Calculated properties

Calculations on scandium aluminate [R3c, No. 161] with PET-OMAD-S (machine-learned potential) yield a Hill shear modulus of 99.55 GPa, a polycrystalline Young's modulus (Hill) of 253.2 GPa, an elastic modulus C11 of 371.5 GPa, an elastic modulus C12 of 173.3 GPa, an elastic modulus C13 of 100.5 GPa and an elastic modulus C33 of 240.1 GPa. In experiments on ScAlO3 (perovskite, Pnma), the shear modulus is 140 GPa (isotropic aggregate value).
Calculations on Hf2Ti3Pt [R-3m, No. 166] with PET-OMAD-S (machine-learned potential) yield a Hill shear modulus of 36.28 GPa, a polycrystalline Young's modulus (Hill) of 98.59 GPa, an elastic modulus C11 of 143.1 GPa, an elastic modulus C12 of 80.59 GPa, an elastic modulus C13 of 113.7 GPa and an elastic modulus C33 of 184.1 GPa.
Calculations on Sc2GaAlN4 [P4/mmm, No. 123] with BEEF-vdW yield a Hill shear modulus of 146.4 GPa, a polycrystalline Young's modulus (Hill) of 351.6 GPa, an elastic modulus C11 of 426.5 GPa, an elastic modulus C12 of 46.84 GPa and an elastic modulus C13 of 122.0 GPa.
With PET-OMat-S (machine-learned potential), we obtain for Na2MnSnSTe3 [Cm, No. 8] a Hill shear modulus of 6.63 GPa, a polycrystalline Young's modulus (Hill) of 17.91 GPa, a polycrystalline Poisson's ratio ν (Hill average) of 0.351, a longitudinal acoustic velocity (polycrystalline average) of 2.649 km/s, a vt (polycrystal) of 1.269 km/s and a θD^el of 133.8 K.
With rigid-ion Morse (force field), we obtain for Mg5Zn2O7 [I4/mmm, No. 139] a Hill shear modulus of 103.9 GPa, a polycrystalline Young's modulus (Hill) of 259.8 GPa, an elastic modulus C11 of 314.8 GPa, an elastic modulus C12 of 94.92 GPa, an elastic modulus C13 of 110.0 GPa and an elastic modulus C33 of 302.8 GPa.
With PET-OMat-S (machine-learned potential), we obtain for TaAu [Pmma, No. 51] a Hill shear modulus of 66.76 GPa, a polycrystalline Young's modulus (Hill) of 179.0 GPa, a polycrystalline Poisson's ratio ν (Hill average) of 0.340, a longitudinal acoustic velocity (polycrystalline average) of 3.935 km/s, a vt (polycrystal) of 1.936 km/s and a θD^el of 248.7 K.
With MACE-MPA-0 (machine-learned potential), we obtain for Be2Pb2BiSb3 [C2, No. 5] a Hill shear modulus of 15.60 GPa, a polycrystalline Young's modulus (Hill) of 42.29 GPa, a polycrystalline Poisson's ratio ν (Hill average) of 0.356, a longitudinal acoustic velocity (polycrystalline average) of 3.168 km/s, a vt (polycrystal) of 1.499 km/s and a θD^el of 161.4 K.
Calculations on MgCd3S2Te2 [Cm, No. 8] with PET-MAD-S 1.6+D3(BJ) (machine-learned potential) yield a Hill shear modulus of 14.21 GPa, a polycrystalline Young's modulus (Hill) of 38.83 GPa, a polycrystalline Poisson's ratio ν (Hill average) of 0.366, a longitudinal acoustic velocity (polycrystalline average) of 3.694 km/s, a vt (polycrystal) of 1.698 km/s and a θD^el of 186.1 K.
With MACE-MPA-0 (machine-learned potential), we obtain for NaBaLaCl6 [P3, No. 143] a Hill shear modulus of 15.47 GPa, a polycrystalline Young's modulus (Hill) of 40.12 GPa, an elastic modulus C11 of 50.39 GPa, an elastic modulus C12 of 22.94 GPa, an elastic modulus C13 of 24.65 GPa and an elastic modulus C33 of 51.09 GPa.
Calculations on In5P2AsSb2 [R3m, No. 160] with PBEsol yield a Hill shear modulus of 23.52 GPa, a polycrystalline Young's modulus (Hill) of 61.35 GPa, an elastic modulus C11 of 86.69 GPa, an elastic modulus C12 of 37.68 GPa, an elastic modulus C13 of 30.64 GPa and an elastic modulus C33 of 98.81 GPa.
With PET-MAD-S 1.6 (machine-learned potential), we obtain for Na3Li3H4At2 [C222, No. 21] a Hill shear modulus of 11.62 GPa, a polycrystalline Young's modulus (Hill) of 29.34 GPa, a max. Γ phonon freq. (computed cell) of 871.1 1/cm, an enthalpy of mixing ΔH_mix from the I4/mmm end members Na3H2At and Li3H2At of -4.943 meV/atom, a polycrystalline Poisson's ratio ν (Hill average) of 0.263 and a longitudinal acoustic velocity (polycrystalline average) of 3.016 km/s.
With MACE-MPA-0 (machine-learned potential), we obtain for CsKSe [P4_2/mmc, No. 131] a Hill shear modulus of 9.71 GPa, a polycrystalline Young's modulus (Hill) of 24.82 GPa, an elastic modulus C11 of 32.14 GPa, an elastic modulus C12 of 12.78 GPa, an elastic modulus C13 of 10.63 GPa and an elastic modulus C33 of 34.71 GPa.